Computed values

At the DFT (PBE) level, tetragonal AgCuIn2Se4 (I-4, no. 82) shows a cell parameter a of 6.003 Å, a lattice parameter c of 12.02 Å, a ρ of 5.497 g/cc, an average nearest-neighbour interatomic distance of 2.526 Å and an average distance from Se to its 4 nearest neighbors of 2.603 Å.